Calculated properties

1. metal-ferroelectric-metal stack of (001)-oriented P4mm PbTiO3 and Pt(001) electrodes at zero bias, 17 cation planes thick, ending in TiO2, fcc Pt strained to fit the film, abrupt single-domain model, with Nb in place of all the outermost cations at its top interface, polarized away from the top interface, at the interface that the polarization points away from: r2SCAN+rVV10 (remark: not checked against measurements) area-normalised count of contacts from film oxygen to electrode platinum 13.3 per nm², length of the shortest contact between oxygen in the film and platinum in the electrode 2.25 angstrom, average contact length d_avg from oxygen in the film to platinum in the electrode 2.25 angstrom, area-normalised count of contacts from film niobium to electrode platinum 26.6 per nm², length of the shortest contact between niobium in the film and platinum in the electrode 3.04 angstrom, average contact length d_avg from niobium in the film to platinum in the electrode 3.04 angstrom
2. a shorted capacitor of polar (Pca21) Hf0.5Zr0.5O2 (111) between Pt(111) electrodes, 6 cation planes thick, ordered alloy, fcc Pt strained to fit the film, abrupt single-domain model, polarization counted from cubic fluorite, at the interface that the polarization points toward: r2SCAN+rVV10 (remark: not checked against measurements; an electrode reconstructed) area-normalised count of contacts from film oxygen to electrode platinum 4.4 per nm², length of the shortest contact between oxygen in the film and platinum in the electrode 2.06 angstrom, average contact length d_avg from oxygen in the film to platinum in the electrode 2.07 angstrom, area-normalised count of contacts from film hafnium to electrode platinum 15.5 per nm², length of the shortest contact between hafnium in the film and platinum in the electrode 2.87 angstrom, average contact length d_avg from hafnium in the film to platinum in the electrode 3.35 angstrom
3. FE HfO2(111) (Pca2_1) between (111)-oriented platinum plates with no voltage across them, 6 cation planes thick, fcc Pt strained to fit the film, abrupt single-domain model, polarization counted from cubic fluorite, at the interface that the polarization points toward: r2SCAN+rVV10 (remark: not checked against measurements; an electrode reconstructed) area-normalised count of contacts from film oxygen to electrode platinum 4.5 per nm², length of the shortest contact between oxygen in the film and platinum in the electrode 2.06 angstrom, average contact length d_avg from oxygen in the film to platinum in the electrode 2.06 angstrom, area-normalised count of contacts from film hafnium to electrode platinum 29.0 per nm², length of the shortest contact between hafnium in the film and platinum in the electrode 2.83 angstrom, average contact length d_avg from hafnium in the film to platinum in the electrode 3.30 angstrom
4. a shorted capacitor of tetragonal (P4mm) BaTiO3 (001) between Pt(001) electrodes, 17 cation planes thick, ending in TiO2, at -2% biaxial strain, fcc Pt strained to fit the film, abrupt single-domain model, at the interface that the polarization points away from: r2SCAN+rVV10 (remark: not checked against measurements) area-normalised count of contacts from film oxygen to electrode platinum 13.2 per nm², length of the shortest contact between oxygen in the film and platinum in the electrode 2.12 angstrom, average contact length d_avg from oxygen in the film to platinum in the electrode 2.12 angstrom, area-normalised count of contacts from film titanium to electrode platinum 26.5 per nm², length of the shortest contact between titanium in the film and platinum in the electrode 2.93 angstrom, average contact length d_avg from titanium in the film to platinum in the electrode 2.93 angstrom